{"compound": "elementary step Mo(NH2)F5* + H* → Mo(NH2)F4* + HF* on β-Mo2N(001) with mixed Mo/N termination", "method": "harmonic transition-state theory on rev-vdW-DF2", "remark": "this method missed its lab check on barriers", "log10 of the forward rate constant in s⁻¹ at 200 °C, per site at unit coverages": 0.9, "log10 of the forward rate constant in s⁻¹ at 300 °C, per site at unit coverages": 2.8, "log10 of the forward rate constant in s⁻¹ at 400 °C, per site at unit coverages": 4.2, "log10(k_rev/s⁻¹) at 300 °C, per site at unit coverages": -3.3}
{"compound": "gaseous nBu", "system": "name: butyl radical", "method": "ωB97M-V//ωB97X-D3(BJ)", "C 2p contribution to the hole orbital after ionisation without geometry relaxation [%]": 88, "H 1s contribution to the hole orbital after ionisation without geometry relaxation [%]": 11, "r.m.s. radius of the orbital that loses an electron on vertical ionisation [Å]": 1.4}
{"compound": "Si(100)-(2×1), with one OH and one H on each dimer, and every OH on the same side of the row", "system": "etch step (*Si)2(*SiH)Si(OH) + HBr(g) → (*Si)2SiBr(OH) + *SiH2 (HBr breaking the Si-Si dimer bond), 1.18 nm² cell", "method": "transition-state theory on rev-vdW-DF2//r2SCAN+rVV10", "remark": "r2SCAN+rVV10 missed its lab check on barriers", "log10 of the rate per empty site in s⁻¹ for gas-phase reactant at 1 Torr crossing the barrier at 25 °C": -5.3, "log10 of the rate per empty site in s⁻¹ for gas-phase reactant at 1 Torr crossing the barrier at 250 °C": -1.9, "log10 of the rate per empty site in s⁻¹ for gas-phase reactant at 1 Torr crossing the barrier at 600 °C": 0.0, "log10 k_ads→TS (s⁻¹) at 25 °C, adsorbed state as reactant": -2.6, "log10 k_ads→TS (s⁻¹) at 250 °C, adsorbed state as reactant": 4.1, "log10 k_ads→TS (s⁻¹) at 600 °C, adsorbed state as reactant": 7.7}
{"compound": "monoclinic gallium oxide", "system": "gallium-site manganese, charge 0, spin 2, on the Ga site with 6 O at a mean 2.00 Å, about C1 symmetry, nucleus: Ga with 4 O at 1.83 to 1.87 Å, 3.31 Å from the atom with the most spin", "method": "r2SCAN on HSE06 geometries", "remark": "the isotropic part lacks core polarization; in a test radical the isotropic part was over 25% off the all-electron value", "A_iso(⁶⁹Ga) [MHz]": 11.8, "b(⁶⁹Ga) (axial hf term, A∥ = a + 2b) [MHz]": 0.72}
{"compound": "bare Ir(111)", "system": "surface Ir atom (bonded to 9 Ir, and to N of the adsorbate; 0.2 Å above the adsorbate-free surface's top heavy atom; one of 2 alike) beside intact adsorbed Zr(NMe2)4, coverage 0.98 per nm²", "method": "PBEsol ΔSCF on r2SCAN+rVV10 geometries", "remark": "its lab check passed, but had no case like this", "EB(Ir 4f7/2) (EF = 0, calibrated to one experimental line) [eV]": 60.69, "iridium 4f7/2 core-electron binding energy shift (ΔCEBE) from the same level in the substrate [eV]": -0.12}
{"compound": "single CH4 molecule on freestanding graphene with a pore formed by removing one six-carbon ring and substituting N for the 6 edge atoms", "method": "rev-vdW-DF2 on r2SCAN+rVV10 geometries", "remark": "r2SCAN+rVV10 missed its lab check on the few such cases measured; the molecule can also react with the sheet; partly strain, at r2SCAN+rVV10's lattice constant", "permeation transition-state energy relative to the gas phase [eV]": 1.28, "penetration barrier relative to the physisorption minimum [eV]": 1.46}
{"compound": "N dangling bond bonded to two Si, close to the interface of Si3N4 on polar Al0.25Ga0.75N faces", "system": "3.3 Å into the amorphous Si3N4 from interface 1, the metal face, (0001), of Al0.25Ga0.75N against Si3N4, total charge 0, reaction: N-H + H′2 → N-H′ + HH′", "method": "RPBE", "remark": "one path at one site in one model; not checked against measurements", "forward activation energy [eV]": 1.62, "backward barrier [eV]": 1.61, "energy change of the reaction (products minus reactants) [eV]": 0.00}
{"compound": "bare TiSi2(001) in the C54 phase", "system": "H2 adsorbed, 1.57 nm² supercell", "method": "transition-state theory on r2SCAN+rVV10", "remark": "not checked against measurements; the slab has a lower form", "Arrhenius E_des for intact molecular desorption at 250 °C [eV]": 0.33, "base-10 logarithm of the Arrhenius A factor for non-dissociative desorption in s⁻¹ at 250 °C": 14.7, "log10(k_des/s⁻¹) for molecular desorption at 150 °C": 10.8, "log10(k_des/s⁻¹) for molecular desorption at 250 °C": 11.5, "log10(k_des/s⁻¹) for molecular desorption at 350 °C": 12.0, "log10(k_des/s⁻¹) for molecular desorption at 450 °C": 12.4}
{"compound": "pristine TiN(100)", "system": "reaction [C2H5S]* + MoO2Cl2 → Cl* + [C2H5S]MoO2Cl at a full inhibitor layer of ethanethiol (bound by EtSH → C2H5S* + ½ H2; 5.0 per nm²), 1.78 nm² periodic slab, gas held at 10 Pa", "method": "transition-state theory on optB88-vdW//r2SCAN+rVV10", "remark": "not checked against measurements; an upper limit; with estimated vibrations", "log10 of the reactive sticking coefficient at 400 °C": -0.1}
{"compound": "the gas-phase ion-pair formation e⁻ + RuF3 → RuF2⁺ + F⁻ + e⁻", "method": "B2GP-PLYP-D3(BJ)//ωB97X-D3(BJ)", "remark": "not checked against measurements", "thermochemical onset at 0 K [eV]": 10.15}
{"compound": "amorphous InGaZnO_x (In/Ga/Zn molar ratio 1/3/2)", "system": "Ga atom (bonded to 5 O; 3.82 Å from the defect) at an O vacancy holding two H (charge +2; as one H on metal and a hydroxyl; the missing O was bonded to 2 Ga and 1 Zn; nearest metals Ga at 1.9 Å, Ga at 2.0 Å, Zn at 2.9 Å, Ga at 3.3 Å and Ga at 3.3 Å)", "method": "DFT-r2SCAN", "remark": "not checked against measurements; a learned potential made the glass; without the cell's charged background, about 0.2 eV higher per unit of positive charge; with the core hole its sign may differ", "initial-state ΔBE(Ga 1s) vs. the Ga mean in the defect-free film [eV]": 0.14, "ΔEB(Ga 1s, initial state) with respect to the same site in the defect-free cell [eV]": 0.33}
{"compound": "isolated neutral Ag–Ta diatomic system", "system": "head-on impact, CM-frame energies, lowest electronic state obtained", "method": "scalar-relativistic MP2", "remark": "not checked against measurements", "closest-approach distance at 300 eV [Å]": 0.955, "closest-approach distance at 1000 eV [Å]": 0.725, "closest-approach distance at 3000 eV [Å]": 0.534}
{"compound": "2H-aluminum nitride", "system": "palladium interstitial", "method": "r2SCAN with HSE06 band edges", "remark": "a lower state may be missing", "zero-phonon line for electron capture in charge state +1 [eV]": 3.68, "E_rel (e⁻ capture at q = +1) [eV]": 0.78, "average vibrational quantum for electron capture by a centre of charge +1 [meV]": 73, "lower bound to the Huang-Rhys S factor for electron capture at a centre in charge state +1": 10.7, "classical energy barrier to non-radiative electron capture by the defect in charge state +1 [eV]": 2.67, "emission FWHM at 300 K for electron capture in charge state +1 [eV]": 0.60}
{"compound": "the gas-phase reaction Pb(NMe2)2 → Pb(NMe2) + NMe2", "method": "a collision-limit estimate on PBE0-D3(BJ)", "remark": "not checked against measurements", "log10 k∞ (s⁻¹), upper bound, 200 °C": -0.8, "log10 k∞ (s⁻¹), upper bound, 300 °C": 2.7, "log10 k∞ (s⁻¹), upper bound, 400 °C": 5.1}
{"compound": "heavily tin-doped germanium (Fd-3m, 3.12% of sites substituted, 1.4×10²¹ cm⁻³)", "system": "neutral dopants in a periodic supercell, lattice constants fixed at the undoped r2SCAN values, -43m site symmetry", "method": "DFT-r2SCAN", "remark": "not checked against measurements", "avg. NN bond length at the Sn atom [Å]": 2.585, "displacement of the Sn atom from its ideal lattice site [Å]": 0.00, "average bond length of the replaced host atom before doping [Å]": 2.458}
{"compound": "Si0.5Ge0.5(100) with coadsorbed OH (on every dimer Si) and H (on every dimer Ge) in an alternating-side pattern along the row", "system": "etch step (*Ge)(*GeH)(*Si)Si(OH) + HF(g) → (*Ge)(*Si)SiF(OH) + *GeH2 (HF breaking the Si-Ge dimer bond), Si site with initial bond lengths Si–O 1.66 Å, Si–Si 2.36 Å, Si–Ge 2.40 and 2.46 Å, cleavage of the 2.46 Å bond, 1.22 nm² surface cell", "method": "HSE06-D3(BJ)//r2SCAN+rVV10", "remark": "its k-points omit Γ, so the gap may be too wide; one random arrangement of the alloy", "theoretical thin-slab energy gap before the reaction step, taking surface states into account [eV]": 1.89, "highest occupied level of the slab relative to the vacuum level before reaction [eV]": -4.99, "energy of the lowest unoccupied state of the initial slab, referenced to vacuum [eV]": -3.10, "theoretical thin-slab bandgap (transition state, surface states included) [eV]": 1.87, "theoretical gap between the highest occupied and lowest unoccupied levels of the thin slab with adsorbed products, including surface states [eV]": 1.96}
{"compound": "aqueous [Co(H2PO4)2(H2O)4]", "system": "octahedral, quartet, ligand bound by 2 phosphoryl O, protonated at phosphoryl O ×4; ligand, in any protonation state: phosphate", "method": "B3LYP-D4/C-PCM with no outer waters", "shortest bond length from Co to the ligand's phosphoryl O [Å]": 2.093, "longest bond length from Co to the ligand's phosphoryl O [Å]": 2.113, "shortest Co–OH2 bond length [Å]": 2.130, "longest Co–O(aqua) distance [Å]": 2.158}
{"compound": "gaseous MgMe(NH2)", "system": "name: amido(methyl)magnesium", "method": "ωB97X-D3(BJ)", "Hirshfeld partial charge on magnesium [e]": 0.68, "sum of Hirshfeld atomic charges over the CH3 ligand [e]": -0.32, "Hirshfeld charge of the amido ligand [e]": -0.36}
{"compound": "isolated neutral H–Rh diatomic system", "system": "putative electronic ground state", "method": "scalar-relativistic r2SCAN", "energy of the next electron configuration found above the lowest at 0.6 Å separation [eV]": 0.92, "energy of the next electron configuration found above the lowest at 0.8 Å separation [eV]": 0.33, "energy of the next electron configuration found above the lowest at 0.9 Å separation [eV]": 0.89, "energy of the next electron configuration found above the lowest at 1 Å separation [eV]": 0.85, "energy of the next electron configuration found above the lowest at 1.1 Å separation [eV]": 0.83, "energy of the next electron configuration found above the lowest at 1.2 Å separation [eV]": 0.83}
{"compound": "corundum (alumina)", "system": "aluminum-site silicon next to a vacancy on the aluminum sublattice, charge -1, spin 1/2, about C1 symmetry, nucleus: Al with 6 O at 1.86 to 1.94 Å, 1.89 Å from the atom with the most spin", "method": "DFT-HSE06", "remark": "the isotropic part lacks core polarization", "a_iso(²⁷Al) [MHz]": -19.5, "b(²⁷Al) = (A∥ − A_iso)/2 [MHz]": 1.11}
{"compound": "amorphous InGaZnO_x (In/Ga/Zn molar ratio 2/2/1)", "system": "O atom (bonded to 3 In and 1 Ga; 3.41 Å from the defect) at interstitial H (charge -1; as H on metal; nearest metals Ga at 1.5 Å, Ga at 2.5 Å, In at 2.6 Å, In at 3.0 Å and In at 3.1 Å)", "method": "LAK on r2SCAN geometries", "remark": "such values missed their lab check; a learned potential made the glass; usually not the lowest form at this charge; includes a lasting rearrangement of the glass", "C_Q(¹⁷O) [MHz]": 2.62}
{"compound": "alpha-quartz germanium dioxide", "space_group": "P3_121, no. 152", "system": "oxygen-site fluorine, charge 0, spin 1/2, about C1 symmetry, nucleus: O with 2 Ge at 1.73 to 1.76 Å, 3.42 Å from the atom with the most spin", "method": "PBEsol on HSE06 geometries", "remark": "this charge is never the stable one", "isotropic ¹⁷O hyperfine constant A_iso [MHz]": -21.2, "electron–nuclear dipolar coupling constant T for ¹⁷O (A∥ = A_iso + 2T) [MHz]": -0.67, "¹⁷O NQCC [MHz]": -7.45, "Voronoi spin population of the atom [electrons]": 0.014}
{"compound": "H at an interstitial site in amorphous In-Zn oxide (In:Zn = 5:1 at. ratio)", "system": "sample #5, 174 atoms", "method": "DD-PBE0", "remark": "a learned potential made the glass; not checked against measurements", "thermodynamic transition level (+1/-1) below EC (most favorable site per charge state, only hydride configurations at q = -1) [eV]": -1.00, "depth of the thermodynamic transition level ε(+1/-1) below the CBM, using the most stable site for each charge [eV]": -0.49}
{"compound": "wurtzite Al0.67Sc0.33N with 8.33% B on the cation sublattice", "system": "zero external stress, single Al28Sc16B4N48 SQS cell, concerted ferroelectric switching via layered hexagonal geometry", "method": "DFT (LDA)", "remark": "the same calculation in r2SCAN+rVV10 missed its lab check; real films switch at far lower fields", "forward intrinsic coercive field (maximum-slope estimate from the switching path) [MV/cm]": 11.9, "homogeneous-switching coercive field from the path's steepest slope, backward [MV/cm]": 10.5}